wet-etch reaction in which aqueous HF2⁻ breaks the Ge-Ge bond of germanium modeled as a GeH(OH)2-GeH3 cluster, with 3 extra explicit water molecules and 1 M etchant, via an associative route | ωB97M-V/SMD//B3LYP-D4 (remark: this method missed its lab check; the change with temperature is unreliable; ωB97M-V's barriers for Ge and SiGe are far above those from measured etch rates) | Gibbs energy barrier at 80 °C (largest rise from the reactants or any minimum reached first): 131.5 kJ/mol | log10 of the Eyring rate per bond in s⁻¹ (80 °C, 1 mol/L of etchant): -6.6
the aqueous cleavage of the Si-H bond of Si(OSiH3)(SiH3)(OH)-H (a cluster model of silicon with oxygen) by HF, 3 further explicit waters, etchant at 1 mol/L, associative path | ωB97M-V/SMD//B3LYP-D4 (remark: this method missed its lab check; the change with temperature is unreliable) | Gibbs energy barrier at 80 °C (largest rise from the reactants or any minimum reached first): 79.1 kJ/mol | log10 of the Eyring rate per bond in s⁻¹ (80 °C, 1 mol/L of etchant): 1.2
H3O⁺-mediated Nb–O bond hydrolysis in NbO(OH)2–ONbO(OH)2 (Nb2O5 cluster model) in aqueous solution, hydrolysis reaction, 3 additional explicit waters, etchant concentration 1 mol/L | ωB97M-V/SMD//B3LYP-D4 (remark: this method missed its lab check; the change with temperature is unreliable; rough, as its top isn't a saddle; the metal has fewer neighbors than in many solids, so may react far more easily than its film; the metal may hold too few waters; ωB97M-V's barriers on metals are below measured ones; forms with a further bridge, which can be much lower, were left out) | Gibbs energy barrier at 80 °C (largest rise from the reactants or any minimum reached first): 54.7 kJ/mol | log10 of the Eyring rate per bond in s⁻¹ (80 °C, 1 mol/L of etchant): 4.8 | Gibbs energy barrier at 160 °C (largest rise from the reactants or any minimum reached first): 66.8 kJ/mol | log10 of the Eyring rate per bond in s⁻¹ (160 °C, 1 mol/L of etchant): 4.9
neutral Si–N hydrolysis of Si(NH2)(OH)2-N(SiH3)2 (Si3N4 cluster model) in water, model with 3 extra explicit waters, reacting associatively in pure water | ωB97M-V/SMD//B3LYP-D4 (remark: this method missed its lab check; the change with temperature is unreliable; ωB97M-V's Si-N barriers are far below those from measured etch rates) | Gibbs energy barrier at 80 °C (largest rise from the reactants or any minimum reached first): 74.8 kJ/mol | log10 of the Eyring rate per bond in s⁻¹ (80 °C, in pure water): 1.8 | Gibbs energy barrier at 160 °C (largest rise from the reactants or any minimum reached first): 89.6 kJ/mol | log10 of the Eyring rate per bond in s⁻¹ (160 °C, in pure water): 2.2